First-principles data

compound & symmetry & case & theory & remark & result \\
\hline
2H-AlN & - & complex of a substitutional Li impurity at the Al site and a substitutional Sc impurity at the Al site, charge +1, spin 3/2, about Cs symmetry, nucleus: Li with 4 N at 1.99 to 2.11 Å, part of the defect, 2.11 Å from the atom with the most spin & HSE & - & isotropic HFCC of ⁷Li -0.40 MHz; lithium-7 axial hyperfine parameter (A∥ − a_iso)/2 -1.24 MHz; ⁷Li quadrupolar coupling constant CQ 0.14 MHz; spin-up minus spin-down electron count in the atom's Voronoi cell 0.122 electrons; spin-up minus spin-down p occupation in the atom's PAW sphere 0.018 electrons; Nd↑ − Nd↓ in the atom's PAW sphere 0.001 electrons \\
C & Fd-3m & Li on C's site, charge -1, spin 1, about Cs symmetry, nucleus: Li with 6 C at 1.68 to 2.45 Å, part of the defect, 1.81 Å from the atom with the most spin & DD-PBE0 on HSE06 geometries & - & isotropic HFCC of ⁷Li 1.18 MHz; lithium-7 axial hyperfine parameter (A∥ − a_iso)/2 -3.04 MHz; ⁷Li quadrupolar coupling constant CQ 0.63 MHz; spin-up minus spin-down electron count in the atom's Voronoi cell 0.193 electrons \\
InGaZnO4 & P2/m, no. 10 & complex of a substitutional Li impurity at the Zn site and a substitutional Mg impurity at the Zn site, Ga and Zn ordered in rows, charge 0, spin 1/2, about C1 symmetry, nucleus: Li with 4 O at 1.94 to 2.03 Å, part of the defect, 2.03 Å from the atom with the most spin & DD-PBE0 on HSE06 geometries & - & isotropic HFCC of ⁷Li -2.95 MHz; lithium-7 axial hyperfine parameter (A∥ − a_iso)/2 2.53 MHz; ⁷Li quadrupolar coupling constant CQ -0.13 MHz; spin-up minus spin-down electron count in the atom's Voronoi cell -0.005 electrons \\
wurtzite GaN & P63mc & Fe on Ga's site next to Li on Ga's site, charge -1, spin 3, about Cs symmetry, nucleus: Li with 3 N at 1.96 to 2.00 Å, part of the defect, 3.21 Å from the atom with the most spin & HSE & a state with opposed spins is lower; not HSE06's ground state & isotropic HFCC of ⁷Li -0.06 MHz; lithium-7 axial hyperfine parameter (A∥ − a_iso)/2 -0.67 MHz; ⁷Li quadrupolar coupling constant CQ -0.35 MHz; EFG asymmetry (Vxx − Vyy)/Vzz 0.10; spin-up minus spin-down electron count in the atom's Voronoi cell 0.034 electrons; spin-up minus spin-down p occupation in the atom's PAW sphere 0.003 electrons \\